{"compound": "Pb₃HgBr₆", "space_group": "P2₁/m, #11", "method": "r2SCAN+rVV10", "density [g cm⁻³]": 6.93, "cohesive energy per atom [eV/atom]": 2.80}
{"compound": "ThRhSn", "space_group": "P6̄2m, #189", "method": "DFT-r2SCAN", "net magnetic moment μ [μ_B/atom]": 0.00}